Simulation summary

When LaAlSe2 [Pmn21] is calculated with r2SCAN meta-GGA, the lowest zone-centre optic mode frequency (negative when imaginary) is 57.31 cm^-1.
When Ba₂MnTeO₆ [Fm3̄m, #225] (+0.75% biaxial strain in the (001) plane) is calculated with DFT (PBEsol) (remark: not the ground state), the lowest zone-centre optic mode frequency (negative when imaginary) is 97.26 cm^-1.
When AgH4MoNSe4 [I-4] (on the lattice of AgH4MoNS4) is calculated with r2SCAN+D3(BJ), the lowest zone-centre optic mode frequency (negative when imaginary) is -187.0 cm^-1.
When SrPbF6 [R-3] (+4.5% shear strain between [1-100] and [11-20]) is calculated with r2SCAN meta-GGA, the lowest zone-centre optic mode frequency (negative when imaginary) is 30.84 cm^-1, the mean high-frequency relative permittivity is 1.959 and the static refractive index n(0) averaged over directions is 1.400.